Compound	Space group	Case	Functional	Result
Hg3V2O6	P-1, No. 2	-	r2SCAN	energy above the convex hull of competing phases 3 meV per atom
orthorhombic MgSiN2(100) surface	Pna2_1, No. 33	-	r²SCAN+rVV10	E_vac − E_VBM 4.94 eV
Cs2NaPd3IrTe6	R-3m, No. 166	temperature: 300, bands: hse06, carriers: holes, doping: 19	strained cells' stresses (r²SCAN+rVV10)	longitudinal modulus M passed to AMSET 57 GPa
SrGaSn	P-6m2, No. 187	-	LDA	calculated E_gap 0.00 eV